Simulation summary

PBEsol ΔSCF on r2SCAN+rVV10 geometries predicts that a surface Zr atom (bonded to 6 O, and to O of the adsorbate; 1.3 Å below the adsorbate-free surface's top heavy atom) beside intact adsorbed iPrOH on bare monoclinic ZrO2(-111) (coverage 0.75 per nm²) (remark: its lab check passed, but had no case like this; less sure for a transition metal in a compound) has a core-level Zr 3d5/2 binding-energy shift (relative to the substrate's own line) of 0.03 eV.
rev-vdW-DF2//r2SCAN+rVV10 gives the etch step (*Ge)(*GeH)(*Si)Si(OH) + HF(g) + HF(g) → (*GeH)(*Si)SiF(OH) + *GeH + HF(g) (HF breaking the Si-Ge back bond, with a second HF as the proton's relay) on Si0.5Ge0.5(100), with OH on each dimer's Si and H on its Ge, on alternate sides of the row (at the Si that starts bonded to O at 1.66, Si at 2.36, Ge at 2.39 and Ge at 2.47 Å, whose 2.39 Å bond breaks, 1.22 nm² cell) (remark: not checked against measurements; one random arrangement of the alloy) a co-adsorption energy of both molecules before reaction (negative if bound) of -1.38 eV, a reaction energy (from the separated reactants to the separated products) of -0.49 eV, a reaction energy (from the separated reactants to the separated products, at the best site found) of -0.62 eV, a reaction energy (from the separated reactants to the adsorbed products, before desorption) of -1.00 eV and a desorption energy of the gaseous product of 0.52 eV.
rev-vdW-DF2 predicts that the reaction O2* → 2 O* on Ir(111) precovered with 1.9 (MeCp) per nm² (1.61 nm² cell) has a O-O distance in the transition state (breaking bond) of 1.68 Å, a magnitude of the transition state's imaginary frequency (rigid slab) of 371 cm-1, a net Bader charge on the adsorbate in the transition state of -0.97 e and a zero-point correction to the forward barrier of -0.03 eV.
rev-vdW-DF2 gives H loss from CH3C(CH2)CH2* to give CH3C(CH)CH2* and H* on the N-terminated (10-11) facet of epsilon-TaN a C-H distance in the transition state (breaking bond) of 1.57 Å, a magnitude of the transition state's imaginary frequency (rigid slab) of 1123 cm-1, a net Bader charge on the adsorbate in the transition state of -0.98 e and a zero-point correction to the forward barrier of -0.13 eV.
r2SCAN+rVV10 gives free-standing defect-free H-phase MoS2 monolayer with one Ag adatom, at 2% biaxial tensile strain (remark: this method missed its lab check) a binding energy (at its deepest site, against the free atom, positive if bound) of 0.86 eV, an energy relative to the free atom (at the transition state for passing through) of 3.85 eV, an energy relative to bulk Ag (at its deepest site) of 2.30 eV and an energy relative to bulk Ag (at the transition state for passing through) of 7.02 eV.
r2SCAN gives an O vacancy near the interface of amorphous Al2O3 on amorphous InGa3Zn2O8 (1.9 Å into the amorphous Al2O3 from interface 2, at a site bonded to 2 Al) (remark: one site in one model; shallow levels aren't counted; a lower structure may be missing) a stable charge across the gap of amorphous InGa3Zn2O8 of 2 e.
HSE06 (partly with r2SCAN force constants) + T-matrix and Boltzmann transport gives Ta on B's site in BN (F-43m) (neutral, 2 unpaired electrons, 1e20 defects/cm³, 300 K, relaxation-time approximation) (remark: the same calculation in r2SCAN missed its lab check; leaves out scattering by the defect's spin or reorientation; the force constants are rough) a phonon frequency (below which 50% of the heat is carried) of 12 THz and a phonon mean free path (below which 50% of the heat is carried) of 89 nm.
transition-state theory on rev-vdW-DF2//r2SCAN+rVV10 predicts that the reaction O-H* + AlMe3 → O-AlMe2* + CH4 (AlMe3 = trimethylaluminium) on amorphous Al2O3 with 7.2 OH per nm² (1.11 nm² cell, gas at 10 Pa) (remark: not checked against measurements; one patch of a glass that a learned potential made; the slab has a lower form) has a Arrhenius activation energy of desorption of the gaseous product (250 °C) of 0.08 eV and a log10 of the rate constant of desorption of the gaseous product in s⁻¹ (250 °C) of 12.3.
transition-state theory on rev-vdW-DF2//r2SCAN+rVV10 gives the reaction O-H* + TiBr4 → O-TiBr3* + HBr on SiOCH, modeled as methylated amorphous SiO2 with 2.8 Si-CH3 and 1.4 OH per nm² (1.45 nm² cell, gas at 10 Pa) (remark: this method missed its lab check on sticking probabilities; one patch of a glass that a learned potential made; the slab may have a lower form) a log10 of the net rate per site in s⁻¹, ignoring competing reactions (150 °C) of -0.4, a log10 of the net rate per site in s⁻¹, ignoring competing reactions (250 °C) of -0.5, a log10 of the net rate per site in s⁻¹, ignoring competing reactions (350 °C) of -0.5 and a log10 of the net rate per site in s⁻¹, ignoring competing reactions (450 °C) of -0.5.
CCSD(T)//ωB97X-D3(BJ) predicts that the gas-phase ion-pair formation e⁻ + TaMe → Ta⁺ + CH3⁻ + e⁻ (remark: not checked against measurements; an atom's spin-orbit lowering may be too small) has a thermochemical threshold energy at 0 K of 10.03 eV.
r2SCAN+rVV10//rev-vdW-DF2 gives adsorbed SiH3 on Rh(111) with preadsorbed Cl at 6.0 atoms/nm² (1.01 nm² cell) (remark: the same calculation in rev-vdW-DF2 missed its lab check on clean surfaces; a bond is so stretched that an adsorbate may be little more than its pieces; an adsorbed state may be short-lived; the slab's lower magnetic state isn't used) a formation energy (against SiH4(g) and H2(g)) of -2.06 eV.
r2SCAN predicts that an In atom (with a share of the trapped electrons; neighbours O at 2.09, 2.12 and 2.15 Å; nearest metal Zn at 2.65 Å; 2.56 Å from the defect) at interstitial H (charge -1; as a hydroxyl; nearest metals In at 2.5 Å, In at 2.6 Å, Zn at 2.6 Å, Zn at 2.8 Å and In at 2.9 Å) in amorphous 1:1:2 indium-gallium-zinc oxide (remark: a learned potential made the glass; metals trap two of the electrons, and in HSE06 such forms are almost never as stable as charge +1) has a gain of s electrons in the atom's sphere (relative to the same atom without the defect) of 0.18.
HSE06 gives Si_N in β-Si3N4 (P6_3/m) (charge +2, spin 1/2, on the N site with 3 Si at a mean 1.73 Å, about C1 symmetry, nucleus: N with 3 Si at 1.68 to 1.75 Å, 3.03 Å from the atom with the most spin) a net p spin on the atom (in its PAW sphere) of 0.067 electrons.
r2SCAN predicts that an interstitial O2 molecule in amorphous In-Ga-Zn oxide (In:Ga:Zn = 5:1:3) (mean over sites beside voids) (remark: a learned potential made the glass; not checked against measurements, and a related check on crystals missed) has a transition level below conduction band (0/-1) of 0.27 eV and a transition level below conduction band (-1/-2) of -0.05 eV.
r2SCAN+rVV10//rev-vdW-DF2 gives Ru(dmpd)2 adsorbed on Ru(0001) precovered with 3.8 NH per nm² (1.59 nm² cell, dmpd: 2,4-dimethylpentadienyl) (remark: the same calculation in rev-vdW-DF2 missed its lab check on clean surfaces) an adsorption energy (negative if bound) of -0.78 eV and a change in adsorption energy from the clean surface (positive if weaker) of 0.75 eV.
binary-encounter-Bethe (BEB) theory on Hartree-Fock orbitals with an ωB97M-V threshold predicts that gaseous Sc(NH2)3 (name: triamidoscandium) (remark: not checked against measurements; Hartree-Fock's electronic state may differ from DFT's) has a peak total electron-impact ionization cross section of 11.6 Å² and an electron energy at the peak of the ionization cross section of 76 eV.